DFT results

With r²SCAN, we obtain for trigonal LiOs2O6 (space group P321, #150) a heat of formation of -1.3 eV/atom.
Calculations on an O_S center in rhombohedral ZnBeS2 (space group R3m, #160) with the study of a defect (r²SCAN, against HSE06's band edges) yield a defect formation energy (DFE) with E_F at the center of the band gap, under defect-favoring growth conditions of 1.72 eV and a defect formation energy at mid-gap on the lowest-energy site under the most favorable growth conditions of 1.72 eV.
Calculations on the (001) surface of orthorhombic Ag2GeO3 (space group P212121, #19) with r²SCAN yield a specific surface energy of 0.8 J/m².
Calculations on scheelite-type BaWO4 (space group I41/a, #88) with r²SCAN for the defects, against the other code's G0W0 band edges yield a p-type pinning energy E_pin(p) − E_VBM(G₀W₀) of 1.95 eV and an n-type dopability limit E_C − E_F (E_C from one-shot GW) of 1.34 eV.
Calculations on Sn3SiO5 (space group P21) with HSE06 yield a calculated minimum direct band gap of 2.64 eV and a calculated band gap including spin-orbit coupling of 2.26 eV.
With r²SCAN+U, we obtain for tetragonal Li3UO4 (space group I4/mmm, #139) a max. atomic moment of 0.84 μB, a magnetization of 0.00 T and a magnetic energy difference ΔE = E_other − E_FM (lowest-energy other order) of -4 meV per magnetic atom.
With r²SCAN, we obtain for tetragonal Sc4TaN5 (space group I4/m, #87) a net magnetic moment μ of 0.0 Bohr magnetons per atom.
With r²SCAN+rVV10, we obtain for orthorhombic ZrSBr (space group Pmmn, #59) a ρ_calc of 4.64 g/cm3, an E_hull (compound itself excluded from the hull) of -1 meV/atom, a crystal binding energy relative to isolated atoms of 5.28 eV/atom and a DOS at E_F of 0.36 per eV per atom.